Q: What does transition-state theory on ωB97M-V//r2SCAN+rVV10 give for the etch step (*Si)2(*SiH)Si(OH) + H2O(g) + H2O(g) → (*Si)2Si(OH)2 + *SiH2 + H2O(g) (H2O breaking the Si-Si dimer bond, with a second H2O as the proton's relay) on OH/H-terminated Si(100)-(2×1), one OH and one H per dimer, with the OH groups all on one side of the row (1.18 nm² cell) (remark: r2SCAN+rVV10 missed its lab check on barriers; a higher saddle may lie on the way)?
A: The log10 of the first-order rate constant in s⁻¹ for reaction of the adsorbed reactant at 25 °C is -15.2, the log10 of the first-order rate constant in s⁻¹ for reaction of the adsorbed reactant at 250 °C is -3.6 and the log10 of the first-order rate constant in s⁻¹ for reaction of the adsorbed reactant at 600 °C is 2.5.

Q: What does r2SCAN+rVV10 give for Ir(111) with Mo in a quarter of its top layer (remark: the added element's arrangement is assumed)?
A: The d-band center of surface-layer Ir relative to the Fermi level is -2.29 eV and the d-band center of surface-layer Mo relative to the Fermi level is -0.63 eV.

Task: estimate the LAK on r2SCAN geometries result for a Zn atom (bonded to 4 O; to 3 O without the defect; 3.68 Å from the defect) at interstitial H (charge +1; as a hydroxyl; nearest metals Ga at 2.4 Å, Zn at 2.4 Å, Zn at 2.6 Å, Ga at 3.2 Å and Zn at 3.4 Å) in amorphous In-Ga-Zn-O (In:Ga:Zn = 1:3:6) (remark: such values missed their lab check; a learned potential made the glass).
Answer: ⁶⁷Zn NMR quadrupolar coupling parameter C_Q 36.7 MHz

Q: What does RPBE ΔSCF on r2SCAN+rVV10 geometries give for an O atom (bonded to H and C, and to Mo of the surface) of intact adsorbed MeOH on pristine molybdenum (110) substrate (coverage 0.89 per nm²) (remark: at best metastable, as a reacted form is lower)?
A: The E_B(O 1s) (E_F = 0, calibrated to one experimental line) is 533.46 eV.